Calculated properties

formula, space group, case, theory, "nearest-neighbour Ru–Se distance, charge state +1 [Å]", off-center displacement of Ru (charge state +1) [Å], "nearest-neighbour Ru–Se distance, charge state 0 [Å]", off-center displacement of Ru (charge state 0) [Å]
rock-salt PbSe, Fm-3m, Ru on Pb's site, DD-RSH-CAM, 2.54, 0.06, 2.55, 0.04